First-principles data

Re3CuZn4 (Im-3m), on the lattice of Mn3CuZn4 / GGA-PBE / average nearest-neighbor distance ⟨d_NN⟩ 2.607 Å / ⟨d_NN⟩ (Re site, 8-fold coordination) 2.607 Å
In2S3 (R-3m), +2% uniaxial strain along [1-100], other dimensions held / PBE+D3(BJ) / average nearest-neighbor distance ⟨d_NN⟩ 2.588 Å / minimum first-shell distance around In 2.529 Å / longest In bond length in the first coordination shell 2.883 Å
HfWN2 (P-6), -2.25% biaxial strain in the (0001) plane, other dimensions held / GGA-PBE / average nearest-neighbor distance ⟨d_NN⟩ 2.072 Å / minimum first-shell distance around N 1.989 Å / longest N bond length in the first coordination shell 2.189 Å
VZrTiN3 (P3m1), +4.5% shear strain between [11-20] and [0001] / GGA-PBEsol / average nearest-neighbor distance ⟨d_NN⟩ 2.079 Å / minimum first-shell distance around V 2.038 Å / longest V bond length in the first coordination shell 2.137 Å
CdIn4As4Se (R3m), on the lattice of CdIn4As4S / GGA-PBE / average nearest-neighbor distance ⟨d_NN⟩ 2.643 Å / ⟨d_NN⟩ (Se site, 4-fold coordination) 2.687 Å
CuIn2GeO6 (P-6m2), +3% biaxial strain in the (11-20) plane, other dimensions held / DFT-LDA / average nearest-neighbor distance ⟨d_NN⟩ 1.966 Å / minimum first-shell distance around In 2.125 Å / longest In bond length in the first coordination shell 2.440 Å
In2PCl2I, sheet / GGA-PBEsol / average nearest-neighbor distance ⟨d_NN⟩ 2.643 Å / separation of the outermost nuclei along the surface normal 9.024 Å / cell parameter a 3.808 Å / b-axis lattice constant 7.357 Å / mean distance between the In site and its first-shell neighbors 2.824 Å
La2ScAlO6 (R-3), +1.6% biaxial strain in the (0001) plane, other dimensions held / GGA-PBE / average nearest-neighbor distance ⟨d_NN⟩ 2.073 Å / minimum first-shell distance around O 1.961 Å / longest O bond length in the first coordination shell 2.118 Å
BeSiCSe, ultrathin sheet, on the lattice of BeSiCTe / GGA-PBE / average nearest-neighbor distance ⟨d_NN⟩ 1.989 Å / separation of the outermost nuclei along the surface normal 3.224 Å / ⟨d_NN⟩ (Se site, 3-fold coordination) 2.444 Å
Fe5CoSe6 (P-3m1), +1.5% uniaxial strain along [11-20], other dimensions held / GGA-PBE / average nearest-neighbor distance ⟨d_NN⟩ 2.487 Å / minimum first-shell distance around Se 2.505 Å / longest Se bond length in the first coordination shell 2.613 Å
MgI2O6 (P21), +2.25% shear strain between [010] and [001] / GGA-PBE / average nearest-neighbor distance ⟨d_NN⟩ 1.862 Å / minimum first-shell distance around Mg 2.060 Å / longest Mg bond length in the first coordination shell 2.163 Å
ordered Li2Ge0.5Si0.5Se3 (Cm), on the lattice of Li4GeSiS6 / GGA-PBE / average nearest-neighbor distance ⟨d_NN⟩ 2.307 Å / mean distance between the Se site and its first-shell neighbors 2.364 Å
AuCuCl2 (P4/mmm), on the lattice of AgCuCl2 / GGA-PBE / average nearest-neighbor distance ⟨d_NN⟩ 2.704 Å / ⟨d_NN⟩ (Au site, 6-fold coordination) 2.707 Å
ordered W0.75Mo0.25S2 (Imm2), +4.5% shear strain between [001] and [010] / PBE+D3(BJ) / average nearest-neighbor distance ⟨d_NN⟩ 2.402 Å / minimum first-shell distance around S 2.397 Å / longest S bond length in the first coordination shell 2.410 Å
Pt6GeSi2 (P-62m), -3% uniaxial strain along [11-20], other dimensions held / GGA-PBEsol / average nearest-neighbor distance ⟨d_NN⟩ 2.418 Å / minimum first-shell distance around Pt 2.339 Å / longest Pt bond length in the first coordination shell 2.863 Å
ordered CsSn0.5Ge0.5Br3 (P4/mmm), on the lattice of Cs2SnGeI6 / GGA-PBEsol / average nearest-neighbor distance ⟨d_NN⟩ 3.160 Å / ⟨d_NN⟩ (Br site, 2-fold coordination) 3.005 Å
MoVS2Se2 (P-6m2), +2.4% biaxial strain in the (0001) plane, other dimensions held / PBE+D3(BJ) / average nearest-neighbor distance ⟨d_NN⟩ 2.457 Å / minimum first-shell distance around V 2.481 Å / longest V bond length in the first coordination shell 2.481 Å
beta-quartz silica, +2.25% shear strain between [1-100] and [11-20] / GGA-PBEsol / average nearest-neighbor distance ⟨d_NN⟩ 1.612 Å / minimum first-shell distance around Si 1.610 Å / longest Si bond length in the first coordination shell 1.615 Å
CsSnI2Br perovskite (P4/mmm), +2% uniaxial strain along [100], other dimensions held / GGA-PBEsol / average nearest-neighbor distance ⟨d_NN⟩ 3.243 Å / minimum first-shell distance around I 3.090 Å / longest I bond length in the first coordination shell 3.152 Å
SnGeSi2O8 (P2/m), +1.5% biaxial strain in the (001) plane, other dimensions held / GGA-PBEsol / average nearest-neighbor distance ⟨d_NN⟩ 1.848 Å / minimum first-shell distance around Ge 1.913 Å / longest Ge bond length in the first coordination shell 1.939 Å
TiSiC2 (R3m), +2% uniaxial strain along [0001], other dimensions held / GGA-PBE / average nearest-neighbor distance ⟨d_NN⟩ 1.957 Å / minimum first-shell distance around Si 1.937 Å / longest Si bond length in the first coordination shell 1.937 Å
GeSSe, ultrathin sheet / GGA-PBEsol / average nearest-neighbor distance ⟨d_NN⟩ 2.463 Å / separation of the outermost nuclei along the surface normal 2.906 Å / cell parameter a 3.478 Å / ⟨d_NN⟩ (Ge site, 6-fold coordination) 2.479 Å
Zr3GeO8 (Pmmm), on the lattice of Sn3GeO8 / r²SCAN / average nearest-neighbor distance ⟨d_NN⟩ 1.982 Å / ⟨d_NN⟩ (Zr site, 6-fold coordination) 2.054 Å
Mg4Zn3O7 (R-3m), +2.4% biaxial strain in the (0001) plane, other dimensions held / r²SCAN / average nearest-neighbor distance ⟨d_NN⟩ 2.146 Å / minimum first-shell distance around Mg 2.132 Å / longest Mg bond length in the first coordination shell 2.148 Å